AuCu3-type PuAl₃ was studied in LDA, where its DOS near E_F (about ±0.4 eV) equals 1.072 states/eV per atom, its Voigt–Reuss–Hill shear modulus equals 72.08 GPa, its isotropic Young's modulus in the Voigt–Reuss–Hill (VRH) scheme equals 171.2 GPa, its maximum atom-resolved spin moment equals 4.742 μ_B, its ν (Hill average) equals 0.188 and its isotropic aggregate V_P equals 5.018 km s⁻¹.

Ta3NbCo8Ga4 [Pm-3m] (spins alternating (111) planes) was studied in GGA-PBEsol, where its DOS near E_F (about ±0.4 eV) equals 1.043 states/eV per atom, its maximum atom-resolved spin moment equals 0.000 μ_B and its ΔE vs. the FM-initialized calculation equals 55.76 meV per Co atom.